Calculations on a free-standing (110) film of 7 cation layers cut from tetragonal (P42/nmc) Hf0.5Zr0.5O2 (indexed on a 3.6 × 3.6 × 5.2 Å cell, Hf and Zr in alternate planes, bare) with r²SCAN+rVV10 (remark: not checked against measurements; the film left that phase as it relaxed, and what it became depends on the search) yield a spacing between cation layers 1 and 2 (counted from the face with the higher vacuum level) of 2.694 Å, a spacing between cation layers 2 and 3 (counted from the face with the higher vacuum level) of 2.637 Å, a spacing between cation layers 3 and 4 (counted from the face with the higher vacuum level) of 2.662 Å, a spacing between cation layers 4 and 5 (counted from the face with the higher vacuum level) of 2.643 Å, a spacing between cation layers 5 and 6 (counted from the face with the higher vacuum level) of 2.660 Å and a spacing between cation layers 6 and 7 (counted from the face with the higher vacuum level) of 2.653 Å.